DFT (PBEsol) gives Sc substituting for Hf (site 2 of 2) in Hf2ZrVN4 (space group R3m) (1 in 8) a net magnetic moment of the simulation cell (spin only) of 0.094 Bohr magnetons and a spin polarization P close to the Fermi level of 2.19 %.
DFT (PBEsol) predicts that As_{Te} in orthorhombic Rb2ZnTe2 (space group Ibam) (1 in every 12 substituted) has a net magnetic moment of the simulation cell (spin only) of 1 Bohr magnetons and a maximum site-projected spin moment of 0.364 Bohr magnetons.
Hartree-Fock gives neutral V_{N} (site 1 of 4) in monoclinic Zn3GaAlN4 (space group Cc) (calculated in a cell of 36 atoms) a net magnetic moment of the simulation cell (spin only) of 1 Bohr magnetons and a maximum site-projected spin moment of 0.056 Bohr magnetons.
HSE06 hybrid DFT gives Ag_{Hg} (site 1 of 2) in tetragonal BeHg3S4 (space group I-42m) (1 in every 24 substituted) a net magnetic moment of the simulation cell (spin only) of 1 Bohr magnetons and a maximum site-projected spin moment of 0.192 Bohr magnetons.